Computed values

| Compound | Space group | Case | Theory | Remark | Result |
|---|---|---|---|---|---|
| Ge(001)-2×1 surface without adsorbates | - | band of the twist of BH2 bonded to two Ge (one mode per cell) at the reacting site after the step BH3(g) → BH2* + H* (at the two atoms of one dimer (bare Ge and bare Ge)), computational cell 2.6 nm² in area | r²SCAN+rVV10 | other bonds also changed, which the equation doesn't show; the product may have lower forms | harmonic frequency ω 678 cm-1; ω_harm (D in place of H) 486 cm-1 |
| SiH3 adsorbed on Si-terminated CoSi2(111) precovered with 2.7 (Cp) per nm² | - | 1.49 nm² cell | RPBE//rev-vdW-DF2 | the same calculation in rev-vdW-DF2 missed its lab check on clean surfaces; the search may have missed a lower arrangement of the layer | formation energy w.r.t. SiH4(g) + H2(g) -0.08 eV |
| bixbyite-structure Y2O3(111) fluorinated to 3.1 F per nm² | - | ligand transfer F* + Si(CH3)4 → CH3* + SiF(CH3)3, which hands CH3 to a top Y atom (originally bonded to 3 O and 3 F), periodic surface cell, 1.94 nm² in area | RPBE//r²SCAN+rVV10 | r2SCAN+rVV10 missed its lab check on barriers; the reagent may bind far more strongly at the surface's O | E_a from the adsorbed state 3.32 eV; effective activation energy E_a,eff (largest uphill climb from any state to a later one, desorption included) 3.56 eV |
| In-Zn-O in the amorphous phase (In:Zn at. ratio 1:1) | - | Zn atom (neighbours O at 1.95, 1.96, 1.97 and 2.05 Å; nearest metal Zn at 3.03 Å), non-defective cell, melt-quench realization 7 | HSE06 ΔSCF on r²SCAN geometries | not checked against measurements; a learned potential made the glass | Zn 2p binding energy relative to the average for zinc in the defect-free film -0.02 eV |
| uncovered (111) face of rhodium | - | band of the bend of CH bonded to two C and Ru (the 2nd highest in wavenumber of 6 such; one mode per cell) at the reacting site after the step RuCp2 → Ru(C5H5)* + C5H5*, computational cell 1.0 nm² in area | PBEsol | not checked against measurements; the product may have lower forms | absolute IR intensity A per cell (E-field perpendicular to the surface) 0.0 km/mol |
| cubic InP | No. 216 | H_i at the P-terminated core of the 30° Shockley partial, Burgers vector 1/6⟨112⟩, line along ⟨110⟩, glide plane (111), core structure: glide set, with its core atoms paired along the line, one defect per 16.7 Å of line | HSE06 on r²SCAN geometries | the same calculation in r2SCAN missed its lab check in Si; includes the potential of a charged line, which depends on the cell | defect–dislocation binding energy at midgap E_F, q = -1 at the core and q = +1 in the bulk, positive for attraction 0.68 eV; defect–dislocation binding energy for q = +1, positive for attraction 0.28 eV; defect–dislocation binding energy for q = -1, positive for attraction 1.98 eV |
| hydroxylated monoclinic HfO2(-111) with terminal and bridging OH densities of 2.3 and 2.3 nm⁻² respectively | - | band of the O-H stretch of hydrogen-bonded OH bonded to two Hf (one mode per cell) at the reacting site after the step OH* + MeSO3H → O3SMe* + H2O, computational cell 1.3 nm² in area | rev-vdW-DF2 | not checked against measurements; the product may have lower forms | absolute IR intensity A per cell (E-field perpendicular to the surface) 76 km/mol |
| GaAs | No. 216 | ordered substitutional alloy with Si occupying 1/8 of the Ga sites, neutral Ga7SiAs8 supercell, space group F-43m, (111)[11-2] shear, all other stress components relaxed | PBEsol | - | shear component of the Cauchy stress at an imposed shear strain of 1.4% 0.26 GPa; shear component of the Cauchy stress at an imposed shear strain of 3.5% 0.58 GPa; shear component of the Cauchy stress at an imposed shear strain of 7% 1.06 GPa; shear component of the Cauchy stress at an imposed shear strain of 10.5% 1.62 GPa; shear component of the Cauchy stress at an imposed shear strain of 14% 2.16 GPa; shear component of the Cauchy stress at an imposed shear strain of 17.5% 2.71 GPa |